the reaction Ru(CH3)F4* → RuF4* + CH3* on Ru(0001) by rev-vdW-DF2 (remark: further bonds break past the saddle) -> Ru-C distance in the transition state (breaking bond) 2.76 Å, magnitude of the transition state's imaginary frequency (rigid slab) 37 cm-1, net Bader charge on the adsorbate in the transition state -1.34 e, zero-point correction to the forward barrier -0.04 eV